Within r2SCAN+U, MnAlPaO5 [C2/c, monoclinic] is found to have a heat of formation of -3.1 eV atom⁻¹.

LaCo2Ga9 [P6/mmm, hexagonal] was studied in DFT (r2SCAN), where its heat of formation equals -0.3 eV atom⁻¹.

LaYRh6B4 [Pmmm, orthorhombic] was studied in DFT (r2SCAN), where its heat of formation equals -0.7 eV atom⁻¹.

Sc3CuGe3 [C2/m] was studied in DFT (r2SCAN), where its heat of formation equals -0.8 eV atom⁻¹.

Y2InSi2 [Pbam, orthorhombic] was studied in DFT (r2SCAN), where its heat of formation equals -0.7 eV atom⁻¹.

K3AgSe2 [R-3c, rhombohedral] was studied in r2SCAN+rVV10, where its heat of formation equals -1.0 eV atom⁻¹.

Ba4AuTe3 [Pmmm, orthorhombic] was studied in r2SCAN+rVV10, where its heat of formation equals -1.7 eV atom⁻¹.

Within r2SCAN+rVV10, KNpBr6 [C2/m, monoclinic] is found to have a heat of formation of -1.5 eV atom⁻¹.

Y2Au3Ga5 [Cmc2_1, orthorhombic] was studied in DFT (r2SCAN), where its heat of formation equals -0.7 eV atom⁻¹.

AgAl2 [P-3m1, trigonal] was studied in DFT (r2SCAN), where its heat of formation equals 0.0 eV atom⁻¹.

Hf2FeP2 [P63/mmc] was studied in DFT (r2SCAN), where its heat of formation equals -1.0 eV atom⁻¹.

Within DFT (r2SCAN), Sr4MgRh3O12 [Im-3m, cubic] is found to have a heat of formation of -2.0 eV atom⁻¹.